Calculated properties

Compound & Symmetry & System & Theory & Remark & net μ$_{spin}$ per cell [Bohr magnetons] & Largest local spin magnetic moment μ$_{spin}$ [Bohr magnetons] \\
\hline
Al$_{7}$P$_{4}$As$_{3}$ & R3m & neutral missing As atom (VAs) (site 2 of 3), periodic cell with 42 atoms & PBE & doubtful & 0.111 & 0.006 \\
InBi$_{2}$SbTe$_{6}$ & - & Pb substitutional on Bi (PbBi) (site 1 of 2) in a sheet, 1/4 substitution & PBEsol & doubtful: the moment doesn't fit the electron count, so bands are partly filled on this k-mesh & 0.759 & 0.051 \\
Cd3S2Se & P3m1 & neutral Cd vacancy (next to 3 S and 1 Se), 24-atom cell & PBE & doubtful: the moment doesn't fit the electron count, so bands are partly filled on this k-mesh & 0.953 & 0.190 \\
In4Al3GaSe12 & R3 & neutral In vacancy (site 3 of 4), 40-atom cell & PBE & doubtful: the moment doesn't fit the electron count, so bands are partly filled on this k-mesh & 1.296 & 0.131 \\
SnGe$_{3}$Si$_{8}$ & P3m1 & neutral missing Ge atom (VGe) (site 2 of 3), periodic cell with 36 atoms & LDA & doubtful & 0.156 & 0.030 \\
SnTi$_{3}$O$_{8}$ & Immm & N substitutional on O (NO) (site 1 of 3), 12.5% N-doped & r2SCAN & - & 1 & 0.662 \\
CSiO$_{4}$ & I4$_{1}$md & Ga substitutional on C (GaC), 12.5% Ga-doped & mBJ & - & 1 & 0.460 \\
Na$_{2}$GeO$_{3}$ (sodium germanate) & Cmc2$_{1}$ & Sb substitutional on Ge (SbGe), 1/6 substitution & revPBE+D3(BJ) & - & 1 & 0.178 \\